{"formula": "Mg-Ir-In compound MgIrIn", "sg": "Fddd", "xc": "r²SCAN", "optical reflectivity R at 450 nm [%]": 39, "optical reflectivity R at 550 nm [%]": 40, "optical reflectivity R at 633 nm [%]": 42, "optical reflectivity R at 650 nm [%]": 44}